Computed values

formula	system	method	smallest N-Zr-N angle [degrees]	largest N-Zr-N angle [degrees]
gaseous ZrCp(NMe2)3⁺	doublet, cation of: (cyclopentadienyl)tris(dimethylamido)zirconium	ωB97X-D3(BJ)	103	111